DFT results

ωB97X-D3(BJ) gives gaseous InCl2(NH2) (name: amidodichloroindium) an In(center)–Cl(ligand) distance of 2.299 Å, an In–N distance of 1.990 Å, an angle subtended at In by two Cl atoms of 117 °, a smallest Cl–In–N valence angle of 121 ° and a ∠(Cl–In–N)_max of 122 °.